compound  symmetry  system  theory  result
Y2TiNbGe2  P-4m2  neutral Nb-on-Y antisite, 24-atom cell  DFT (PBEsol)  average DOS within approximately ±0.4 eV of the Fermi level 0.836 states/eV per atom
ordered Zr₀.₅Ti₀.₅Se₂  P2/m  substitutional Li impurity at the Ti site (Li(Ti)), substituted fraction x = 1/4  r²SCAN+D3(BJ)  average DOS within approximately ±0.4 eV of the Fermi level 0.417 states/eV per atom
Ba₂CuO₂F₂  I4/mmm  -  HSE03  average DOS within approximately ±0.4 eV of the Fermi level 0.096 states/eV per atom
dinickel germanide (Ni₂Ge)  P6₃/mmc  substitutional Ta impurity at the Ge site (Ta(Ge)), substituted fraction x = 1/12  BEEF-vdW  average DOS within approximately ±0.4 eV of the Fermi level 0.596 states/eV per atom
Sc₂MnNi₃  P6₃/mmc  -  r2SCAN meta-GGA  average DOS within approximately ±0.4 eV of the Fermi level 0.653 states/eV per atom; spin polarization near the Fermi level -17.03 %; highest spin magnetic moment among all atomic sites 3.437 Bohr magnetons
Ru3Ge7  Im-3m  neutral Ge vacancy (7-fold site), 40-atom cell  BEEF-vdW  average DOS within approximately ±0.4 eV of the Fermi level 0.402 states/eV per atom
Sc2HfIr9  P4/mmm  Cu substituting for Ir (site 1 of 4), 1 in 18  vdW-DF2  average DOS within approximately ±0.4 eV of the Fermi level 0.852 states/eV per atom
CaLa₄Te₅  I4/mmm  neutral missing La atom (v(La)) (site 1 of 2), 50 atoms per supercell  MS-PBEl  average DOS within approximately ±0.4 eV of the Fermi level 0.507 states/eV per atom